Computed values

Compound; Symmetry; System; Method; Remark; Result
Hf3Ta3NbC7; P1; neutral Nb-on-Hf antisite (site 1 of 3), 28-atom cell, from the pure elements; r2SCAN; -; formation energy 1.04 eV
tetragonal PtNi4; I4/m, tetragonal; (110) surface, 8.0 Å thick film; r2SCAN; -; "mean distance to the nearest neighbour 2.451 Å; distance between the film's outermost nuclei 6.990 Å; shortest distance between two atoms 2.405 Å"
AlB2-type ScB2; P6/mmm; C substituting for B, 1 in 16; LDA; doubtful: it includes the strain energy of another functional's geometry; substitution energy 0.36 eV
monoclinic ordered In0.375Al0.625P0.75Sb0.25; Cm, monoclinic; neutral V_Sb (next to 4 Al), simulation box of 48 atoms; HSE06; -; density of states within about 0.4 eV of the Fermi level 0.050 states/eV per atom
tetragonal Hf5Ru3; P4/mmm, tetragonal; Pd_Ru (site 1 of 2), on 1 of 12 sublattice sites; PBEsol; -; density of states within about 0.4 eV of the Fermi level 0.701 states/eV per atom
Hf3TaSe8; P-3m1; neutral Se vacancy (site 3 of 4), 36-atom cell, from the pure elements; SOGGA11; doubtful: it includes the strain energy of another functional's geometry; formation energy 3.14 eV
tetragonal HfScNi2Al10; I4/mmm, tetragonal; -; MS-PBEl; doubtful: it includes the strain energy of another functional's geometry; formation energy -0.44 eV/atom
orthorhombic Hf3TaN4; Pmm2, orthorhombic; neutral V_Ta, simulation box of 32 atoms; r2SCAN; -; "mean outward shift of the defect site's first shell of neighbours 0.126 Å; largest shift of a host atom 0.146 Å"
orthorhombic Cu2O; Cmcm, orthorhombic; (100) surface, 3.7 Å thick film; MACE-MPA-0 (machine-learned potential); -; surface energy 0.58 J/m2
orthorhombic LaFeSi2; Cmcm, orthorhombic; (100) surface, 4.1 Å thick film; BEEF-vdW; doubtful: it includes the strain energy of another functional's geometry; surface energy 1.64 J/m2
orthorhombic Ti2IrRh; Cmcm, orthorhombic; (001) surface, 8.5 Å thick film; PBEsol; -; work function 4.50 eV
tetragonal MnIr4; I4/m, tetragonal; -; HSE06; not the ground state; calculated band gap 0.00 eV